DFT results

Within DFT (LDA), Cu2CdSnSe2S2 in Fmm2, #42 is found to have a mixing energy relative to Cu2CdSnSe4 and Cu2CdSnS4 in the I-42m structure of 5.375 meV atom⁻¹.